Computed values

crystal  symmetry  functional  remark  max. atomic moment [μB]  magnetization [T]  spin polarization ratio at the Fermi energy (absolute value) [%]  energy gain of the FM state over the most stable alternative spin configuration [meV per magnetic atom]
Sc3O4  Fd-3m  r²SCAN  the magnetic order is undecided  0.09  0.06  24  2